## HI adsorbed on the (111) face of rhodium with an existing adlayer of 1.9 EtCp/nm², simulation cell of 1.57 nm² in the surface plane
optB88-vdW//rev-vdW-DF2 results
remark: the same calculation in rev-vdW-DF2 missed its lab check on clean surfaces
adsorbate binding energy (negative = attractive): -0.57 eV